We ran r2SCAN+rVV10 on P/Cu(100) (single adatom) and found that its shortest adatom–Cu bond length at the saddle point of the hop with the lowest activation energy is 2.13 angstrom, its z_TS − z_top(clean) for the lowest-barrier hop is 1.59 angstrom, its Bader charge at the saddle point of the lowest-barrier hop is -0.31 e and its magnitude of the adatom's Hirshfeld magnetic moment (spin only) at the easiest hop's transition state is 0.00 Bohr magnetons.